DFT results

* amorphous mixed oxide of indium, gallium and zinc in the atomic proportions 1:2:1, O atom (bonded to 3 Ga; 2.60 Å from the defect) at interstitial H (charge -1; as H on metal; nearest metals Ga at 1.7 Å, Zn at 1.7 Å, Ga at 2.5 Å, Zn at 2.7 Å and Ga at 3.0 Å): r²SCAN (remark: not checked against measurements; a learned potential made the glass; usually not the lowest form at this charge; includes a lasting rearrangement of the glass; without the cell's charged background, about 0.2 eV higher per unit of positive charge; with the core hole its sign may differ) initial-state O 1s binding-energy shift (relative to its element's mean in the defect-free film) 0.27 eV, initial-state O 1s binding-energy shift (relative to the same atom without the defect) 0.29 eV
* dissociation of adsorbed Co(cyclo[CCHCHCHCH])(CO)2 into Co(CO)2* and cyclo[CCHCHCHCH]* on Co(0001): rev-vdW-DF2 (remark: this method missed its lab check) activation barrier from the adsorbed reactant 0.81 eV
* C dangling bond on a top-layer C_Si antisite back-bonded to three C atoms near the polar-face SiO2/4H-SiC interface (model 4), 0.9 Å into the 4H-SiC from interface 1, the Si face, (0001), of 4H-SiC against SiO2, total charge 0, reaction: C-H + HF → C-F + H2: r2SCAN+rVV10 (remark: one path at one site in one model; an end point may not be fully relaxed; not checked against measurements) reaction energy (final less initial state) 0.96 eV
* Si0.5Ge0.5(100)-(2×1) with the dangling bond of every dimer atom saturated by one H, surface Si atom (bonded to 2 Si and Ge, and to O of the adsorbate; 1.3 Å below the adsorbate-free surface's top heavy atom) beside reacted RuO4 (split into O3Ru (on Ge and Si) and O (on Si)), adsorption density 0.82 nm⁻²: r2SCAN ΔSCF on r2SCAN+rVV10 geometries (remark: its lab check passed, but had no case like this; one random arrangement of the alloy; other products may be lower) core-level Si 2p3/2 binding energy (from the vacuum level of the adsorbate-free surface, calibrated to one measured line) 104.77 eV, core-level Si 2p3/2 binding-energy shift (relative to the substrate's own line) 0.82 eV, initial-state part of the Si 2p3/2 shift (relative to the substrate's own line) 0.46 eV, final-state (screening) part of the Si 2p3/2 shift (relative to the substrate's own line) 0.36 eV
* freestanding (101)-oriented ZrO2 thin film 8 cation layers thick, cut from the ferroelectric orthorhombic Pca2_1 phase, polar axis along c, 1×2 cell, F⁻ adsorption on the positive face and F-for-O substitution on the negative face, 1 of each per 74 Å² cell: LDA on r2SCAN+rVV10 geometries (remark: not checked against measurements; includes the effect of the field from its faces' net charge) excess energy per surface area (mean of both faces, relative to the crystal and free HF and H2O at 0 K) 1.482 J/m², energy relative to the bulk monoclinic (P21/c) phase and free HF and H2O at 0 K 468.8 meV per cation, energy change from the bare film (per pair of charges put on the faces, taking up HF and giving off H2O, negative if favorable) -5.008 eV
* α-cristobalite SiO2(101) with 4.9 single silanols per nm², C atom (in C8H14HfNO; bonded to 3 H and N; one of 2 alike) of the adsorbed product of the step O-Hf(C5H5)(NMe2)2* + MeOH → O-Hf(C5H5)(NMe2)(OMe)* + HNMe2 (earlier: HfCp(NMe2)3 binds at O-H and loses NMe2 as HNMe2), coverage 0.61 per nm²: r2SCAN ΔSCF on r2SCAN+rVV10 geometries (remark: its lab check passed, but had no case like this; the product may have lower forms) core-level C 1s binding energy (from the vacuum level of the adsorbate-free surface, calibrated to one measured line) 290.89 eV
* Σ9 (114)[1-10] symmetric tilt grain boundary in bcc Mo, tension normal to the boundary at 0 K, lateral lattice fixed, 36-site bicrystal, minimum width 4.5 Å, boundary spacing 14 Å, 520 eV cutoff: GGA-PBEsol (remark: not checked against measurements; usually a few % past an instability) ideal tensile strength (the highest normal stress) 29.6 GPa
* bare monoclinic HfO2(-111), Ti atom (bonded to 4 Cl, and to O of the surface) of intact adsorbed TiCl4, coverage 0.76 per nm²: r2SCAN ΔSCF on r2SCAN+rVV10 geometries (remark: not checked against measurements; less sure for a transition metal in a compound) initial-state part of the Ti 2p3/2 shift (relative to Ti bonded to 4 Cl in gaseous TiCl4) -0.07 eV
* gallium- and yttrium-codoped wurtzite AlN, with 4.17% and 4.17% of cation sites occupied, respectively, zero stress, one Al44Ga2Y2N48 special quasirandom structure (SQS): HSE (remark: this method missed its lab check) calculated band gap (counting any defect levels) 5.25 eV
* beta-Si3N4 in P63/m, vacancy of Si, charge 0, spin 1, about Cs symmetry, nucleus: Si with 4 N at 1.71 to 1.74 Å, 1.71 Å from the atom with the most spin, mean of 2 alike: DD-PBE0 on HSE06 geometries (remark: the isotropic part lacks core polarization) isotropic ²⁹Si hyperfine coupling a 14.7 MHz, axial ²⁹Si hyperfine coupling b (A∥ = a + 2b) -0.34 MHz
* gas-phase dissociative electron attachment e⁻ + GaMe2(OSiH3) → GaMe2⁻ + SiH3O: PBE0-D3(BJ)//ωB97X-D3(BJ) (remark: not checked against measurements) thermochemical threshold energy at 0 K 3.84 eV
* amorphous mixed oxide of indium, gallium and zinc in the atomic proportions 2:2:1, Zn atom (bonded to 4 O; 2.97 Å from the defect) at interstitial H (charge -1; as H on metal; nearest metals In at 1.9 Å, In at 1.9 Å, Zn at 3.0 Å, Ga at 3.3 Å and In at 3.4 Å): r²SCAN (remark: such values missed their lab check; a learned potential made the glass; usually not the lowest form at this charge) quadrupole coupling C_Q of ⁶⁷Zn -26.4 MHz, field-gradient asymmetry η 0.82
* CH3C(CH)N(ads) → CH3CCH(ads) + N(ads) on CoSi(100) with mixed Co/Si termination: harmonic transition-state theory on optB88-vdW//rev-vdW-DF2 (remark: the same calculation in rev-vdW-DF2 missed its lab check on barriers) log10 of the forward rate constant in s⁻¹ (200 °C) -1.8, log10 of the forward rate constant in s⁻¹ (300 °C) 0.8, log10 of the forward rate constant in s⁻¹ (400 °C) 2.7, log10 of the backward rate constant in s⁻¹ (300 °C, per site at unit coverages) 6.0
* calcium- and zirconium-codoped wurtzite GaN, with 12.5% and 12.5% of cation sites occupied, respectively, stress-free, single Ga36Ca6Zr6N48 special quasirandom structure, collective polarization reversal through the hexagonal-BN-like intermediate: GGA-PBEsol (remark: the same calculation in r2SCAN+rVV10 missed its lab check; real films switch at far lower fields) intrinsic coercive field from the path's steepest slope (forward) 22.3 MV/cm, intrinsic coercive field from the path's steepest slope (backward) 22.6 MV/cm
* rutile cell of 16 TiO2 formula units with 2 Ti replaced with Al and 1 O atom removed, lowest-energy configuration found, (110) film under +2% biaxial strain, space group Cm, ideal rutile axes with a ≤ b: PBEsol on r2SCAN+rVV10 geometries (remark: this method missed its lab check; the rutile cell can't hold a distortion that may lower it; for one orientation of the dopants) optical permittivity along a 6.19, optical permittivity along b 6.19, optical permittivity along c 7.40
* gas-phase ligand exchange Cu(Me-amd) + AlH3 → CuH + AlH2(Me-amd), Me-amd: N,N'-dimethylacetamidinate: r2SCAN-D4//ωB97X-D3(BJ) (remark: not checked against measurements) transition-state enthalpy at 298 K (relative to the separated reactants, singlet path, step 2 of 2) -262.5 kJ/mol
* tetragonal hafnium orthosilicate in I41/amd, Mn_Hf, energetically preferred configuration in each charge state: DD-r2SCAN (remark: the supercell may bias an open shell's anisotropy; not checked against measurements) slope of the formation energy with tensile biaxial strain in the (001) plane (charge 0) 254 meV/%, slope of the formation energy with tensile strain under uniaxial stress along [100] (charge 0, minimum over orientations) 114 meV/%, slope of the formation energy with tensile strain under uniaxial stress along [100] (charge 0, maximum over orientations) 126 meV/%
* the gas-phase dissociative electron attachment e⁻ + GeH(OMe)2 → Ge(OMe)2 + H⁻: PBE0-D3(BJ)//ωB97X-D3(BJ) (remark: not checked against measurements) thermochemical threshold energy at 0 K 0.52 eV
* short-circuited metal-ferroelectric-metal capacitor of P4mm BaTiO3(001) with SrO-terminated SrRuO3(001) as the metal, ferroelectric thickness 17 cation layers, TiO2 terminal planes, -3% strain along both in-plane axes, cubic perovskite SrRuO3 contacts strained to match the film, ideally abrupt interfaces, one domain: LDA on r2SCAN+rVV10 geometries (remark: not checked against measurements; sensitive to spin; carriers spilled into the film in r2SCAN+rVV10, so barriers and fields reflect a pinned band edge, not the interface) out-of-plane electric field in the film (negative if it opposes the polarization) -3.8 MV/cm
* gas-phase dissociation CoCp(NH3)⁺ → CoCp⁺ + NH3: ωB97M-V//ωB97X-D3(BJ) (remark: not checked against measurements) dissociation energy at 0 K 2.25 eV
* H-passivated Si(111) (initially one H per top-layer Si) with HF added at a coverage of 5.2 nm⁻², recoil ejection of SiF3 from the surface, single trajectory, recoil energy 6.271 eV, whole SiF3 group kicked along the outward surface normal, 1 Si–Si bond to the surface, group's Si atom 1.13 Å below the topmost atom, 1.15 nm² cell, 0 K: r2SCAN molecular dynamics largest displacement in the slab (as the SiF3(SiH2) comes clear) 1.08 Å
* clean (100) surface of tungsten, one impact of a neutral 15 eV He atom, incident along the normal, on a line that passes 1.18 Å from W at the top and 1.79 Å from W at the top, slab at 0 K: r2SCAN molecular dynamics (remark: one trajectory, not a mean) greatest depth of the He (below the host's highest atom, negative above it) 0.51 Å, closest approach of the projectile to any W atom 1.33 Å, greatest recoil energy of any of the slab's W atoms 0.45 eV
* H-covered Si(001)-2×1, strained by −3.0% in its plane, neutral Pb atom on Si's site, 2.22 nm² cell: HSE06-D3(BJ)//r2SCAN+rVV10 (remark: its k-points omit Γ, so the gap may be too wide) calculated gap of the thin slab with its surface states (with Pb in the third atomic layer (between the dimer rows)) 1.52 eV, highest occupied level of the slab (with Pb in the third atomic layer (between the dimer rows), relative to vacuum) -5.08 eV, lowest unoccupied level of the slab (with Pb in the third atomic layer (between the dimer rows), relative to vacuum) -3.56 eV, calculated gap of the thin slab with its surface states (with Pb in the third atomic layer (under a dimer row)) 1.52 eV, highest occupied level of the slab (with Pb in the third atomic layer (under a dimer row), relative to vacuum) -5.11 eV, lowest unoccupied level of the slab (with Pb in the third atomic layer (under a dimer row), relative to vacuum) -3.59 eV
* aqueous-phase scission of the silicon–oxygen bond in Si(OH)3-OSi(OH)3 (a molecular model for SiO2) by the F⁻ ion, 3 extra explicit H2O, [etchant] = 1 M, associative pathway: r2SCAN-D4/SMD//B3LYP-D4 (remark: this method missed its lab check) Gibbs energy barrier at 25 °C (largest rise from the reactants or any minimum reached first) 57.6 kJ/mol, log10 of the Eyring rate per bond in s⁻¹ (25 °C, 1 mol/L of etchant) 2.7